According to r²SCAN+rVV10, β-Si$_3$N$_4$(10$\bar{1}$0) with 4.5 NH$_2$ per nm² and 4.5 NH per nm², after exchanging 4.5 NH$_2$ per nm² for Br (1.32 nm^2 surface supercell) has a mean Bader charge (added Br bonded to 1 Si) of -0.72 e and a mean Br-Si bond length (added Br bonded to 1 Si) of 2.255 Å.

According to r²SCAN+rVV10, bare Au(111) following oxygen adsorption, 6.9 × 10¹⁴ cm⁻² O added (0.87 nm^2 surface supercell) (remark: a rebuilt layer, which a real surface needn't reach) has a mean Bader charge (added O bonded to 3 Au) of -0.82 e and a mean O-Au bond length (added O bonded to 3 Au) of 2.064 Å.